DFT results

Ti$_{10}$B$_3$C$_3$Si$_4$ (space group P2/m, No. 10)
functional: hybrid DFT (HSE06)
remark: doubtful: it includes the strain energy of another functional's geometry
mixing energy relative to Ti$_5$C$_3$Si$_2$ and Ti$_5$B$_3$Si$_2$ in the R-3m structure: -17.84 meV per atom

Ti$_{10}$B$_5$CSi$_4$ (space group Pm, No. 6)
functional: r2SCAN+D3(BJ)-ATM
remark: doubtful: it includes the strain energy of another functional's geometry
mixing energy relative to Ti$_5$C$_3$Si$_2$ and Ti$_5$B$_3$Si$_2$ in the R-3m structure: -3.726 meV per atom